stack of 3 WS$_2$ monolayers arranged AbA, BcB, CaC from bottom to top, stacking sequence read from the bottom up, capital letters denote anions / HSE06-D3(BJ) on r2SCAN+rVV10 geometries (remark: not checked against measurements) / dipole potential step (upper vacuum relative to lower vacuum): -97.0 mV / out-of-plane 2D polarization (positive upward): -0.859 pC/m
bilayer PtS$_2$ stacked AbC AcB with one layer rotated in plane by 180°, in-plane lattice strained -2% along both axes, site letters run upward, cations lowercase and anions uppercase / HSE06-D3(BJ) on r2SCAN+rVV10 geometries (remark: not checked against measurements) / dipole potential step (upper vacuum relative to lower vacuum): 83.4 mV
bilayer of MoSSe (S-Mo-Se from the bottom) on WSe2 in AbA AcA stacking, stacking notation starts at the bottom, capitals mark anions, common in-plane lattice imposed on the layers / optB86b-vdW (remark: not checked against measurements) / dipole potential step (upper vacuum relative to lower vacuum): 661.5 mV
antiparallel bilayer of GaS on H-MoTe2 in AbA AccA stacking, stacking notation starts at the bottom, capitals mark anions, common in-plane lattice imposed on the layers / optB86b-vdW (remark: not checked against measurements) / dipole potential step (upper vacuum relative to lower vacuum): 8.8 mV
5-layer stack of BN in Ab Bc Ca Bc Cb stacking, stacking sequence read from the bottom up, capital letters denote anions / HSE06-D3(BJ) on r2SCAN+rVV10 geometries (remark: not checked against measurements) / dipole potential step (upper vacuum relative to lower vacuum): 112.8 mV / out-of-plane 2D polarization (positive upward): 0.999 pC/m
a stack of WS2, MoS2 and WS2 (bottom to top) in AbA BcB CbC stacking, sites lettered from the bottom, anions in capitals, strained to a common lattice / HSE06-D3(BJ) on r2SCAN+rVV10 geometries (remark: not checked against measurements) / dipole potential step (upper vacuum relative to lower vacuum): -50.4 mV / out-of-plane 2D polarization (positive upward): -0.446 pC/m
a parallel bilayer of WSe2 in AbA BcB stacking, at +2% biaxial strain, sites lettered from the bottom, anions in capitals / optB86b-vdW (remark: not checked against measurements) / dipole potential step (upper vacuum relative to lower vacuum): -58.2 mV / interlayer shear mode frequency in the rigid-layer approximation: 15.1 cm^-1 / layer-breathing mode (LBM) frequency for rigid layers: 25.4 cm^-1 / splitting between the two highest valence bands at K: 66 meV / average electrostatic potential at the top-layer atoms relative to the bottom-layer atoms: -56.9 mV
parallel bilayer of CdBr2 on InSe in AbbA AbC stacking, stacking notation starts at the bottom, capitals mark anions, common in-plane lattice imposed on the layers / rev-vdW-DF2 (remark: not checked against measurements) / dipole potential step (upper vacuum relative to lower vacuum): 17.2 mV
bilayer of GaSe-type Ga2SSe (Se-Ga-Ga-S from the bottom) on H-MoTe2 in AbA BaaB stacking, stacking notation starts at the bottom, capitals mark anions, common in-plane lattice imposed on the layers / optB86b-vdW (remark: not checked against measurements) / dipole potential step (upper vacuum relative to lower vacuum): -217.3 mV / interlayer shear mode frequency in the rigid-layer approximation: 15.2 cm^-1 / layer-breathing mode (LBM) frequency for rigid layers: 26.8 cm^-1
an antiparallel bilayer of HfSe2 on ZrSe2 in AbC AcB stacking, sites lettered from the bottom, anions in capitals, strained to a common lattice / rev-vdW-DF2 (remark: not checked against measurements) / dipole potential step (upper vacuum relative to lower vacuum): 120.8 mV / interlayer shear mode frequency in the rigid-layer approximation: 13.1 cm^-1 / layer-breathing mode (LBM) frequency for rigid layers: 29.9 cm^-1
parallel bilayer of CdI2-type CaCl2 on InSe in AbbA AbC stacking, stacking notation starts at the bottom, capitals mark anions, common in-plane lattice imposed on the layers / optB86b-vdW (remark: not checked against measurements) / dipole potential step (upper vacuum relative to lower vacuum): 79.3 mV
monolayer α-In$_2$Se$_3$ (tetrahedral side down) atop monolayer α-In$_2$Se$_3$ (tetrahedral side up) in the AcBbA BcCaB arrangement, in-plane lattice strained -2% along both axes, site letters run upward, cations lowercase and anions uppercase / rev-vdW-DF2 (remark: not checked against measurements; a layer's own planes slip at some shifts, so it may keep its form only by symmetry) / dipole potential step (upper vacuum relative to lower vacuum): -15.3 mV / interlayer shear mode frequency in the rigid-layer approximation: 11.2 cm^-1 / layer-breathing mode (LBM) frequency for rigid layers: 20.5 cm^-1 / average electrostatic potential at the top-layer atoms relative to the bottom-layer atoms: -15.8 mV
parallel bilayer of CdI2-type ZnCl2 on H-MoTe2 in AbA BcA stacking, stacking notation starts at the bottom, capitals mark anions, common in-plane lattice imposed on the layers / optB86b-vdW (remark: not checked against measurements) / dipole potential step (upper vacuum relative to lower vacuum): 113.2 mV / interlayer shear mode frequency in the rigid-layer approximation: 15.9 cm^-1 / layer-breathing mode (LBM) frequency for rigid layers: 30.8 cm^-1
bilayer van der Waals heterostructure of SnSe$_2$ on HfSe$_2$ with parallel AbC BcA stacking, stacking notation starts at the bottom, capitals mark anions, common in-plane lattice imposed on the layers / optB86b-vdW (remark: not checked against measurements) / dipole potential step (upper vacuum relative to lower vacuum): -103.6 mV / interlayer shear mode frequency in the rigid-layer approximation: 10.8 cm^-1 / layer-breathing mode (LBM) frequency for rigid layers: 26.4 cm^-1
antiparallel bilayer of PtS2 on GaS midway between AbbA BaC and AbbA CbA stacking, stacking notation starts at the bottom, capitals mark anions, common in-plane lattice imposed on the layers / optB86b-vdW (remark: not checked against measurements) / dipole potential step (upper vacuum relative to lower vacuum): -138.3 mV
AbA BcB stacking state of parallel-aligned bilayer H-MoTe$_2$, P$_⊥$ = 4 GPa, sites bottom → top, anions uppercase / rev-vdW-DF2 (remark: not checked against measurements) / dipole potential step (upper vacuum relative to lower vacuum): -103.3 mV / interlayer shear mode frequency in the rigid-layer approximation: 25.7 cm^-1 / layer-breathing mode (LBM) frequency for rigid layers: 40.8 cm^-1 / splitting between the two highest valence bands at K: 131 meV / average electrostatic potential at the top-layer atoms relative to the bottom-layer atoms: -97.2 mV
a bilayer of MoSSe (Se-Mo-S from the bottom) on MoSe2 midway between AbA BcB and AbA CaC stacking, sites lettered from the bottom, anions in capitals, strained to a common lattice / rev-vdW-DF2 (remark: not checked against measurements) / dipole potential step (upper vacuum relative to lower vacuum): -737.1 mV
an antiparallel bilayer of PtSe2 in AbC AcB stacking, at +4% biaxial strain, sites lettered from the bottom, anions in capitals / rev-vdW-DF2 (remark: not checked against measurements) / dipole potential step (upper vacuum relative to lower vacuum): 79.0 mV / interlayer shear mode frequency in the rigid-layer approximation: 18.5 cm^-1 / layer-breathing mode (LBM) frequency for rigid layers: 30.9 cm^-1 / average electrostatic potential at the top-layer atoms relative to the bottom-layer atoms: 64.1 mV
bilayer of H-WSTe (S-W-Te from the bottom) on WSe2 in AbA AbA stacking, stacking notation starts at the bottom, capitals mark anions, common in-plane lattice imposed on the layers / rev-vdW-DF2 (remark: not checked against measurements) / dipole potential step (upper vacuum relative to lower vacuum): 1352.0 mV
a 3-layer stack of MoSe2 in AbA BcB AbA stacking, sites lettered from the bottom, anions in capitals / HSE06-D3(BJ) on r2SCAN+rVV10 geometries (remark: not checked against measurements) / dipole potential step (upper vacuum relative to lower vacuum): 0.0 mV / out-of-plane 2D polarization (positive upward): 0.000 pC/m
a bilayer of α-In2Se3-type In2S3 (fourfold side down) on α-In2Se3-type In2S3 (fourfold side up) in AcBbA BcCaB stacking, sites lettered from the bottom, anions in capitals / optB86b-vdW (remark: not checked against measurements; a layer's own planes slip at some shifts, so it may keep its form only by symmetry) / dipole potential step (upper vacuum relative to lower vacuum): 10.9 mV / interlayer shear mode frequency in the rigid-layer approximation: 14.6 cm^-1 / layer-breathing mode (LBM) frequency for rigid layers: 25.1 cm^-1 / average electrostatic potential at the top-layer atoms relative to the bottom-layer atoms: 10.3 mV
ZrS$_2$ (top)/GaSe (bottom) bilayer with antiparallel orientation and AbbA BaC stacking, stacking notation starts at the bottom, capitals mark anions, common in-plane lattice imposed on the layers / HSE06-D3(BJ) on r2SCAN+rVV10 geometries (remark: not checked against measurements) / dipole potential step (upper vacuum relative to lower vacuum): -18.8 mV
an antiparallel bilayer of PtS2 on H-MoTe2 midway between AbA BaC and AbA CbA stacking, sites lettered from the bottom, anions in capitals, strained to a common lattice / rev-vdW-DF2 (remark: not checked against measurements) / dipole potential step (upper vacuum relative to lower vacuum): -322.0 mV
a parallel bilayer of MoS2 in AbA BcB stacking, under a vertical pressure of 1 GPa, sites lettered from the bottom, anions in capitals / rev-vdW-DF2 (remark: not checked against measurements) / dipole potential step (upper vacuum relative to lower vacuum): -77.8 mV / interlayer shear mode frequency in the rigid-layer approximation: 26.4 cm^-1 / layer-breathing mode (LBM) frequency for rigid layers: 43.8 cm^-1 / splitting between the two highest valence bands at K: 85 meV / average electrostatic potential at the top-layer atoms relative to the bottom-layer atoms: -75.4 mV
bilayer of WSSe (Se-W-S from the bottom) on MoSSe (Se-Mo-S from the bottom) midway between AbA BaB and AbA CbC stacking, stacking notation starts at the bottom, capitals mark anions, common in-plane lattice imposed on the layers / rev-vdW-DF2 (remark: not checked against measurements) / dipole potential step (upper vacuum relative to lower vacuum): -1338.1 mV
bilayer van der Waals heterostructure of ZrS$_2$ on H-MoTe$_2$ in the antiparallel AbA AcB configuration, stacking notation starts at the bottom, capitals mark anions, common in-plane lattice imposed on the layers / HSE06-D3(BJ) on r2SCAN+rVV10 geometries (remark: not checked against measurements) / dipole potential step (upper vacuum relative to lower vacuum): -172.9 mV
bilayer of MoSSe (S-Mo-Se from the bottom) in AbA CaC stacking, stacking sequence read from the bottom up, capital letters denote anions / HSE06-D3(BJ) on r2SCAN+rVV10 geometries (remark: not checked against measurements) / dipole potential step (upper vacuum relative to lower vacuum): 1542.5 mV
antiparallel bilayer of PtSe2 on HfS2 in AbC CbA stacking, stacking notation starts at the bottom, capitals mark anions, common in-plane lattice imposed on the layers / optB86b-vdW (remark: not checked against measurements) / dipole potential step (upper vacuum relative to lower vacuum): 157.1 mV
a bilayer of H-MoSTe (S-Mo-Te from the bottom) on WSe2 in AbA AcA stacking, sites lettered from the bottom, anions in capitals, strained to a common lattice / optB86b-vdW (remark: not checked against measurements) / dipole potential step (upper vacuum relative to lower vacuum): 1377.5 mV
parallel bilayer of CdI2-type PbCl2 on InSe in AbbA AbC stacking, stacking notation starts at the bottom, capitals mark anions, common in-plane lattice imposed on the layers / rev-vdW-DF2 (remark: not checked against measurements) / dipole potential step (upper vacuum relative to lower vacuum): 31.2 mV
an antiparallel bilayer of PtSe2 on SnS2 in AbC AcB stacking, sites lettered from the bottom, anions in capitals, strained to a common lattice / optB86b-vdW (remark: not checked against measurements) / dipole potential step (upper vacuum relative to lower vacuum): 121.2 mV / interlayer shear mode frequency in the rigid-layer approximation: 17.8 cm^-1 / layer-breathing mode (LBM) frequency for rigid layers: 29.7 cm^-1
parallel bilayer of MgCl2 on H-MoTe2 midway between AbA BcA and AbA CaB stacking, stacking notation starts at the bottom, capitals mark anions, common in-plane lattice imposed on the layers / rev-vdW-DF2 (remark: not checked against measurements) / dipole potential step (upper vacuum relative to lower vacuum): 163.3 mV